Computed values

* Q³ α-cristobalite SiO2(101) surface (4.9 SiOH nm⁻²), band of the O-H stretch of OH bonded to Ge (one mode per cell) at the reacting site after the step Ge-O-H* + HfCl4 → Ge-O-HfCl3* + HCl (earlier: GeCl4 binds at O-H and loses Cl as HCl, then H2O replaces the grafted group's Cl with OH, releasing HCl (three times)), 1.6 nm² cell: rev-vdW-DF2 (remark: such values missed their lab check in r2SCAN+rVV10; the product may have lower forms) harmonic wavenumber 3604 cm⁻¹
* the reaction Ni(EtCp)2* → Ni(cyclo[C(CHCH3)CHCHCHCH])(EtCp)* + H* on Ni/Si-terminated NiSi(111) precovered with 1.3 (EtCp) per nm², 1.54 nm² cell: harmonic transition-state theory on rev-vdW-DF2 (remark: this method missed its lab check on clean surfaces' barriers; any barrier to entering the layer is left out) log10 of the probability of reaction per impinging gas molecule at 300 °C, provided the layer does not block it 0.0
* hydroxylated α-Al2O3(0001) slab carrying 15.3 bridging OH groups per square nanometer of surface, Si atom (in a molecule with no bond to the surface; bonded to 4 O) of intact adsorbed Si(OEt)4, coverage 0.73 per nm²: r2SCAN on r2SCAN+rVV10 geometries Bader charge on Si in the ground state 3.20 e, Bader charge on core-ionised Si, counting the hole's positive charge 3.41 e, adsorbate's uptake of Bader electrons in response to core ionisation (overstates the charge transfer) 0.06
* silicon-rich hydrogenated amorphous silicon nitride (SiN:H) with 13% H (modelled as Si52N56H16), one HF molecule, at one cell's lowest site, centred 2.32 Å from the nearest atom of the undisturbed glass, closest contact H to N 1.67 Å: r2SCAN on r2SCAN+rVV10 geometries (remark: not checked against measurements; the glass is a bond-switching model; for the intact gas, which may also react with the glass) incorporation energy E_inc (free-gas reference, negative means bound) -0.58 eV
* a Ga vacancy near the interface of pseudomorphic In0.5Ga0.5As on InP(001), 2.3 Å into the In0.5Ga0.5As from interface 1, at a site bonded to 4 As: hybrid DFT (HSE06) (remark: one site in one model; the defect moves or rebonds away from this site; this method missed its lab check) isotropic 115In hyperfine splitting constant of the atom bearing the most spin density, in the 0 charge state 3578.4 MHz
* CoSi (space group P213), bound I–vacancy pair, with the vacancy on the Si site,, I next to 7 Co and 6 Si, including the vacancy's formation, I taken from I2 gas, removed Si referred to the pure element: r2SCAN+rVV10 on rescaled r2SCAN geometries (remark: not checked against measurements) solution energy without ZPE correction 6.19 eV, zero-point-corrected dissolution energy (zero-point term from r²SCAN) 6.22 eV
* bare TiN(100) surface, C atom (bonded to 2 H, N and C; C-N 1.45 Å, C-C 1.53 Å) of intact adsorbed Hf(NEtMe)4, coverage 0.56 per nm²: r2SCAN ΔSCF on r2SCAN+rVV10 geometries (remark: not checked against measurements) initial-state part of the C 1s shift (relative to C bonded to 2 H, N and C in gaseous Hf(NEtMe)4, after adding the adsorbate-free surface's work function) 0.14 eV
* reaction CoCp(CO)2* → Co(CO)2* + (Cp)* on Si-terminated CoSi2(111) precovered with 16.1 Si per nm², 1.49 nm² cell: RPBE//rev-vdW-DF2 (remark: DFT didn't follow the whole path; the clean surface's value is doubtful; it binds differently on the clean surface) ΔΔE_TS (covered − clean, each vs. gas phase) -0.03 eV
* monoclinic ZrO2 (space group P21/c), Ca on Zr's site next to Cl on O's site, charge -2, spin 1/2, on the O site with 3 Zr at a mean 2.09 Å, about C1 symmetry, nucleus: Zr with 7 O at 2.06 to 2.29 Å, 5.56 Å from the atom with the most spin: DD-PBE0 on HSE06 geometries (remark: hardly checked against measurements for such a metal; much of the isotropic part may be the PAW potential's error; the isotropic part is numerically unsure by about 3 MHz; the orbital term is left out, and may be large; the isotropic part lacks core polarization) ⁹¹Zr isotropic hyperfine coupling constant -5.48 MHz
* CSi (space group P63mc), Ni_Si at the C-core 90° Shockley partial in the basal plane, 4H polytype, Burgers vector 1/3⟨1-100⟩, line along ⟨11-20⟩, glide plane (0001), core structure: glide set, with the single-period reconstruction, one defect per 12.3 Å of line: DFT (r2SCAN) dNN(Ni), bulk, q = -1 1.97 Å, Löwdin partial charge of Ni in the bulk for the -1 charge state 1.12 e, local magnetic moment of Ni in the bulk host, charge state -1 (Hirshfeld partitioning) 1.58 Bohr magnetons
* SiH3N(CH3)2* → N(CH3)2* + SiH3* on Si-precovered (14.4 nm⁻²) Ru/Si-terminated CsCl-type RuSi(110), 0.97 nm² cell: harmonic transition-state theory on optB88-vdW//rev-vdW-DF2 (remark: the same calculation in rev-vdW-DF2 missed its lab check on clean surfaces' barriers) log10 of the forward rate constant in s⁻¹ at 200 °C 6.1, log10 of the forward rate constant in s⁻¹ at 300 °C 7.1, log10 of the forward rate constant in s⁻¹ at 400 °C 7.8, base-10 logarithm of the reactive sticking coefficient at 300 °C -4.5
* an O vacancy with added 2 H near the interface of amorphous La2O3 on amorphous SiO2, 1.6 Å into the amorphous SiO2 from interface 1: HISS (remark: one site in one model; a metastable level in HSE06; the same calculation in HSE06 missed its lab check) trap energy ET − EV for the +1/0 transition, with respect to the a-La2O3 valence band 0.58 eV
* amorphous gallium-zinc oxide (2:1 Ga:Zn), Zn atom (bonded to 4 O; 2.81 Å from the defect) at interstitial H (charge -1; as H on metal; nearest metals Ga at 1.6 Å, Zn at 2.1 Å, Zn at 2.8 Å, Ga at 2.9 Å and Zn at 3.5 Å): DFT (r2SCAN) (remark: such values missed their lab check; a learned potential made the glass; usually not the lowest form at this charge; includes a lasting rearrangement of the glass) ⁶⁷Zn quadrupolar coupling constant C_Q -14.2 MHz, asymmetry parameter η of the electric field gradient tensor 0.53
* SiO2 on the polar faces of GaN, O atom (bonded to 2 Si at 1.60 to 1.64 Å with an angle of 156°; 2.4 Å from the defect's centre; 1.5 Å into the amorphous SiO2 from the interface at the N face (000-1) of GaN) at interstitial H (charge +1; 0.1 Å into the amorphous SiO2 from the interface at the N face (000-1) of GaN) in a stack: hybrid DFT (HSE06) (remark: one small model of the interface) ground-state O partial charge from intrinsic atomic orbitals -0.90 e
* the reaction TaBr5* → TaBr4* + Br* on Al-terminated Al3Ta(110) precovered with 17.2 H per nm², 1.4 nm² cell: RPBE//rev-vdW-DF2 (remark: the surface itself rearranges; the layer rearranges into a higher form than its reference, and a lower one may exist; it may split as it lands; the saddle has no imaginary mode on a rigid slab; the search may have missed a lower arrangement of the layer; may include a further rebuilding of the surface; the saddle is mainly another motion than the bond's breaking; the reactant is unbound in this method, so this means little) forward barrier Ea,fwd, referenced to the adsorbed reactant 0.05 eV
* Co6 cluster adsorbed on clean alpha-MoO3(010), unreacted with the surface: DFT (PBEsol) (remark: the same calculation in r2SCAN+rVV10 missed its lab check; an atom lies within the surface; may include a change of the surface itself; the flat form isn't level) ΔE(upright or heaped − flat-lying) -0.17 eV
* baddeleyite-type HfO2, H_{i}-S_{O} associate, charge 0, spin 1/2, on the O site with 3 Hf at a mean 2.08 Å, about C1 symmetry, nucleus: Hf with 6 O at 2.05 to 2.26 Å, 1 H at 2.36 Å and 1 S at 2.57 Å, 2.36 Å from the atom with the most spin: DD-PBE0 on HSE06 geometries (remark: this charge is never the stable one) site spin magnetisation (Voronoi-cell integration) 0.000 electrons
* gas-phase ligand exchange between HfHI3 and AlH3 to form HfH2I2 and AlH2I: CCSD(T)//ωB97X-D3(BJ) (remark: not checked against measurements) ΔH of reaction at 298 K 53.7 kJ mol⁻¹
* bare Mo(110), band of the C-O stretch of O bonded to C and Mo (one mode per cell) at the reacting site after the step W(CO)6 → W(CO)5* + CO*, 1.1 nm² cell: DFT (PBEsol) (remark: not checked against measurements; the product may have lower forms) out-of-plane IR intensity per cell 5.4 km/mol
* short-circuited CoSi2(001)/Hf0.5Zr0.5O2(001)/CoSi2(001) capacitor with a ferroelectric Pca2_1 film and Si-terminated electrodes, 16 cation planes thick, ordered alloy, fluorite-type CoSi2 strained to fit the film, abrupt single-domain model, polarization counted from cubic fluorite: r2SCAN+rVV10 (remark: not checked against measurements; the electrode is strained by up to 5.1%) E⊥ in the film (normal to the film plane, negative if opposing P) 0.0 MV/cm
* the first transition state in the aqueous oxidation of the Ge-Si bond of GeH(OH)2-SiH3 (a cluster model of SiGe) by H2O2 with F⁻, 3 further explicit waters, etchant at 1 mol/L, its parts already together, multistep oxidation; at this point: Si-F forms: ωB97M-V/SMD//B3LYP-D4 Wiberg bond order between the central Ge and the leaving Si 0.95, charge of the central Ge in Knizia's intrinsic atomic orbital scheme 0.98 e, IAO charge q(Si) of the leaving atom 0.46 e
* oxidative addition RuCl4(g) + H2O(g) → RuH(OH)Cl4(g): ωB97M-V//ωB97X-D3(BJ) (remark: this method missed its lab check on activation energies; the saddle lies below the product; a ground state's spin is unsure; spin-contaminated) ΔH‡(298 K) relative to separated reactants on the triplet surface 274.4 kJ mol⁻¹
* second transition state in the aqueous oxidation of the Si-Si bond of SiH(OH)2-SiH3 (a cluster model of silicon) by H2O2 with NH3, 3 further explicit waters, etchant at 1 mol/L, its parts already together, multistep oxidation; at this point: Si-O forms, Si-Si breaks, O-O breaks and 2 H transfers: B3LYP-D4/C-PCM Si–Si(leaving group) distance 2.474 Å, magnitude of the imaginary wavenumber 305 cm⁻¹
* amorphous In-Ga-Zn oxide (In:Ga:Zn = 3:2:1), O atom (bonded to 3 In and 1 Ga; 2.74 Å from the defect) at an O vacancy (charge 0; the missing O was bonded to 2 In and 1 Ga; nearest metals In at 1.7 Å, In at 1.9 Å, Ga at 2.6 Å, Ga at 3.1 Å and Ga at 3.4 Å): DFT (r2SCAN) (remark: such values missed their lab check; a learned potential made the glass) ¹⁷O quadrupolar coupling constant C_Q -1.36 MHz, asymmetry parameter η of the electric field gradient tensor 0.28
* GaAlSb2 (space group P-4m2), W on Ga's site, an ordered alloy: r2SCAN+rVV10 tungsten Bader net charge at a total defect charge of +1 0.58 e
* GaF3(01-12) with one added GaF3 unit, added Ga atom (originally bonded to 6 F) carrying 3 C2H5 (the surface has 3 F fewer), 2.01 nm² cell: r2SCAN+rVV10 (remark: a state may be metastable) Ga Bader charge 1.38 e, total net charge on the ligands (Bader) -0.89 e, outward displacement of the Ga atom 1.31 Å, d_min(Ga–surface) 2.00 Å, no. of Ga-surface bonds left 1
* CH2CHCH2* on Al-terminated Ni2Al3(10-11): optB88-vdW//rev-vdW-DF2 (remark: the same calculation in rev-vdW-DF2 missed its lab check) formation energy referenced to gas-phase CH4 and H2 1.49 eV
* In3AlAs4 (space group P-43m), Li on Al's site, an ordered alloy, in the growth that favours it most, with chemical potentials relative to the elements of -1.15 eV for Li and -1.22 eV for Al: r2SCAN+rVV10 with HSE06 band edges (remark: not checked against measurements) formation energy in the -2 charge state with the Fermi level at the valence band maximum 2.47 eV, formation energy for EF in the middle of the band gap 1.43 eV
* monoclinic Ga2O3, Bi_{Ga} defect, charge +1, spin 1/2, on the Ga site with 6 O at a mean 2.00 Å, about Cs symmetry, nucleus: O with 3 Ga at 1.89 to 2.13 Å and 1 Bi at 2.20 Å, 2.2 Å from the atom with the most spin: hybrid DFT (HSE06) ¹⁷O HFC principal value Aii (lowest in magnitude) -28.2 MHz, ¹⁷O HFC principal value Aii (second largest in magnitude) -28.2 MHz, ¹⁷O A-tensor eigenvalue of largest magnitude -80.9 MHz, A_iso^core(¹⁷O) 14.5 MHz
* lone Ag ad-atom on Ru(10-10): r2SCAN+rVV10 (remark: this method missed its lab check on barriers; the slab's magnetism may be an artefact) hopping diffusion barrier E_hop along the lowest-barrier direction 0.140 eV, surface migration energy by the hopping mechanism, second easiest direction 0.674 eV
* bond cleavage in adsorbed MoOI2 yielding MoOI* + I* on the Mo/Si termination of tetragonal MoSi2(110): harmonic transition-state theory on RPBE//rev-vdW-DF2 (remark: the saddle has no imaginary mode on a rigid slab) log10 of the forward rate constant in s⁻¹ at 200 °C 8.5, log10 of the forward rate constant in s⁻¹ at 300 °C 9.2, log10 of the forward rate constant in s⁻¹ at 400 °C 9.7, log10(k_rev/s⁻¹) at 300 °C, per site at unit coverages 9.0
* wurtzite AlN, Va_{Al}-S_{N} associate, charge +1, spin 3/2, about Cs symmetry, nucleus: N with 3 Al at 1.88 to 1.90 Å, with the most spin, mean of 3 alike: hybrid DFT (HSE06) (remark: the ground state is unsure) isotropic part of the nitrogen-14 hyperfine tensor 9.78 MHz, dipolar hyperfine coupling T of ¹⁴N (A∥ = A_iso + 2T) 12.4 MHz, e²Qq/h (¹⁴N) 5.40 MHz, ηQ 0.03, site spin magnetisation (Voronoi-cell integration) 0.814 electrons, site-projected net spin of s character (PAW sphere) 0.021 electrons